First-principles data

Q: What does HSE give for a C substitutional on N (CN) in sinoite (disilicon dinitride oxide) (remark: the host's gap may be too narrow; not checked against measurements)?
A: The ε(-1/0) − E_v is 2.68 eV and the E_c − ε(-1/0) is 3.92 eV.

Q: What does r2SCAN+rVV10 give for β-Si₃N₄(101̄0) with 0.8 HF/nm² adsorbed on the bare surface (1.32 nm² supercell) (remark: a rebuilt layer, which a real surface needn't reach)?
A: The ΔV_vac relative to the unmodified surface, referenced to the bulk-like potential in the slab interior is -0.09 eV.

Q: What does scalar-relativistic MP2 give for an isolated pair of neutral Hf and Pb atoms (lowest electronic state found, relative to the separate atoms) (remark: not checked against measurements)?
A: The interaction energy at a separation of 1 Å is 334.7 eV and the interaction energy at a separation of 1.1 Å is 214.6 eV.

Task: estimate the ωB97M(2) with measured sublimation enthalpies result for the reaction MoOCl4(g) + 2 CH3CH2OH(g) → Mo(s) + 2 CH3CHO(g) + 1/2 O2(g) + 4 HCl(g) (remark: the same calculation in ωB97M-V missed its lab check).
Answer: ΔH_r at 298 K 3.54 eV

Q: What does GGA-PBEsol give for wurtzite AlN with Lu on 41.7% of the cation sites (stress-free, one quasi-random Al28Lu20N48 cell) (remark: the same calculation in r2SCAN+rVV10 missed its lab check)?
A: The ε_∞,⊥ is 5.66 and the ε_zz^∞ (z ∥ c) is 5.91.

Q: What does GGA-PBEsol give for an anatase cell of 16 TiO₂ units in which aluminum replaces 1 of the titanium atoms and chlorine replaces 1 of the oxygen atoms (most stable arrangement identified, P1 cell fully relaxed at 0 GPa, ideal anatase axis convention with a ≤ b) (remark: not checked against measurements; the cell is polar, so this may be a frozen ferroelectric's response; includes local shifts around the defects)?
A: The polarization estimated from nominal ionic charges is 4.4 μC/cm2.

Q: What does GGA-PBEsol give for monoclinic P21/c HfO₂ with 3.12% cation-site Ba doping and 1.56% of O sites vacant for charge compensation (on a (001) polar-phase template at -1% epitaxial strain, in its own energetically favored orientation, one Hf₃₁BaO₆₃ quasirandom configuration) (remark: not checked against measurements)?
A: The shortest axis of the pseudocubic unit cell is 4.970 Å, the length of the middle pseudocubic axis is 5.196 Å and the length of the longest pseudocubic cell edge is 5.310 Å.

Q: What does RPBE//rev-vdW-DF2 give for the reaction C2H6* → C2H5* + H* on Al/Sc-terminated Al3Sc(111) (remark: not checked against measurements)?
A: The energy of reaction with all species adsorbed separately is 0.46 eV.

Task: estimate the r2SCAN+rVV10 result for gallium and fluorine co-doped monoclinic ZrO₂ (P21/c) with cation-site and anion-site dopant fractions of 6.25% and 3.12% respectively (0 GPa, Zr₃₀Ga₂O₆₂F₂ quasirandom supercell, single configuration) (remark: not checked against measurements).
Answer: computed energy band gap (counting any defect levels) 4.15 eV

Task: estimate the rev-vdW-DF2 result for atomic iodine overlayer on the cobalt (0001) surface (supercell area of 0.85 nm²) (remark: not checked against measurements).
Answer: ΔE_f per adsorbate at 8.2 nm^-2 vs. I2(g), mean -1.61 eV

Task: estimate the LC-ωPBE-D3(BJ)/SMD//B3LYP-D4 result for the aqueous cleavage of the Si-Si bond of SiH(NH2)2-SiH3 (a cluster model of silicon-rich nitride) by HF2⁻ (3 further explicit waters, etchant at 1 mol/L, associative path) (remark: this method missed its lab check; the change with temperature is unreliable; probably overstates the barrier, as another protonated group would leave first).
Answer: per-bond log10 TST rate (rate in s⁻¹) for 1 M etchant at T = 80 °C 2.0

Q: What does HSE06 on r2SCAN geometries give for an O atom (bonded to 3 In and 1 Ga; 3.90 Å from the defect) at an O vacancy holding one H (charge +1; as H on metal; the missing O was bonded to 2 In and 2 Zn; nearest metals Zn at 2.2 Å, In at 2.2 Å, Zn at 2.6 Å, Zn at 2.6 Å and In at 2.7 Å) in amorphous InGaZnO_x (In/Ga/Zn molar ratio 5/1/6) (remark: such values missed their lab check; a learned potential made the glass)?
A: The ¹⁷O quadrupolar coupling constant C_Q is 2.15 MHz.